* SnPd2SeS2 (C2/m): DFT (r2SCAN) V/N 21.2 Å³/atom
* TaNi7 (P-6m2): DFT (r2SCAN) V/N 11.2 Å³/atom